DFT (r2SCAN) run on Hf2Pt9Ga (P4/mmm) finished: number of electrons in occupied 4p states per Ga atom = 2.1, occupied Ga 4p band center relative to the Fermi level = -4.97 eV
DFT (r2SCAN) run on orthorhombic intermetallic CaCuAl4 (No. 63) finished: intraband plasma frequency = 4.68 eV, √⟨v_F²⟩ = 7.65 ×10⁵ m/s, product of resistivity and mean free path = 18.6 ×10⁻¹⁶ Ω m², smallest principal plasma frequency = 3.60 eV, largest principal plasma frequency = 5.61 eV, resistivity × MFP along the best axis = 13.7 ×10⁻¹⁶ Ω m²
DFT (r2SCAN) run on tetragonal Sc4Bi2O (scandium bismuth oxide) (No. 139) finished: bulk modulus K = 80 GPa
DFT (r2SCAN) run on monoclinic intermetallic Ca3MgCu3 (No. 11) finished: Ca 3d contribution to N(EF) in states per eV per Ca atom = 0.50, Cu 3d contribution to N(EF) in states per eV per Cu atom = 0.058
r²SCAN+U run on monoclinic NH5FeBP2O9 (No. 14) finished: C11 = 108 GPa, C12 = 22.0 GPa, C13 = 41.6 GPa, C22 = 62.1 GPa, C23 = 31.7 GPa, C33 = 137 GPa
DFT (r2SCAN) run on tetragonal YLaSb2O8 (No. 82) finished: bulk modulus K = 131 GPa
DFT (r2SCAN) run on monoclinic Ca3K2Si3O10 (No. 15) finished: r2SCAN band gap before spin-orbit correction = 5.69 eV
DFT (r2SCAN) run on hexagonal intermetallic HfMnGa (No. 194) finished: computed band gap = 0.00 eV
r²SCAN+rVV10 run on C18H15Cl3O2 (P-1) finished: mh* (∥ b) = 1.4 m₀, mh* (15° from a) = 16 m₀, hole effective mass at 13° from the normal to the ab plane = 20 m₀
r²SCAN with spin–orbit coupling run on tetragonal intermetallic NiPd2Au (No. 123) finished: Ni orbital magnetic moment (spin quantization axis along c) = 0.098 μB, Pd orbital magnetic moment (spin quantization axis along c) = 0.005 μB, orbital moment μL of Ni for b-axis magnetisation = 0.080 μB, orbital moment μL of Pd for b-axis magnetisation = 0.005 μB
DFT (r2SCAN) run on trigonal intermetallic Mn2Ni4Zn3 (No. 164) finished: bandwidth of hyperbolic dispersion = 0.00 eV, absorptive part ε2 of the interband dielectric function averaged from 800 to 2500 nm = 20
r²SCAN+rVV10 run on orthorhombic Cs2Li2VTe4 (cesium lithium vanadium telluride) (No. 21) finished: V 3d contribution to N(EF) in states per eV per V atom = 0.93, Te 5s contribution to N(EF) in states per eV per Te atom = 0.001, Te 5p contribution to N(EF) in states per eV per Te atom = 0.13
r²SCAN+rVV10 run on trigonal CaLa2As3 (calcium lanthanum arsenide) (No. 164) finished: intraband plasma frequency = 2.59 eV, √⟨v_F²⟩ = 2.72 ×10⁵ m/s, product of resistivity and mean free path = 22.5 ×10⁻¹⁶ Ω m², smallest principal plasma frequency = 2.32 eV, largest principal plasma frequency = 2.71 eV, resistivity × MFP along the best axis = 21.5 ×10⁻¹⁶ Ω m²
DFT (r2SCAN) run on tetragonal intermetallic Sc5Rh4Ir (No. 123) finished: ⟨q_Bader⟩(Sc) = 1.59 e, ⟨q_Bader⟩(Rh) = -1.55 e, ⟨q_Bader⟩(Ir) = -1.74 e
DFT (r2SCAN) run on Y5AsSe4 (Immm) finished: visible light transmittance of a 10 nm film = 83 %, bandwidth of hyperbolic dispersion = 0.00 eV, absorptive part ε2 of the interband dielectric function averaged from 800 to 2500 nm = 1.6
DFT (r2SCAN) run on BaMg2ZnGa (I4mm) finished: bulk modulus K = 38 GPa